HSE06 trap levels in a Markov noise model with charge-sheet steps run on threefold F in HfO2, 4 nm on 1 nm of SiO2 with a dipole of +0.2 V finished: log₁₀ of the random telegraph noise (RTN) in µV = 2.45